Computed values

## B1 PbS, Ga_Pb defect, atoms exchanged with reservoirs of the pure elements
HSE06 hybrid DFT results
remark: not checked against measurements
defect formation energy at mid-gap: 0.16 eV
thermodynamically stable charge state at E_F = E_VBM + E_g/2: 1 e
formation energy in the +1 charge state with the Fermi level at the valence band maximum: -0.24 eV
formation energy in the -1 charge state with the Fermi level at the valence band maximum: 1.19 eV

## precursor complex for gas-phase protolysis, MoOF4 + (CH3)3CNH2 → MoO((CH3)3CNH)F3 + HF, singlet state
ωB97M-V//ωB97X-D3(BJ) results
remark: not checked against measurements
298 K enthalpy referenced to the isolated reactants: -104.6 kJ mol⁻¹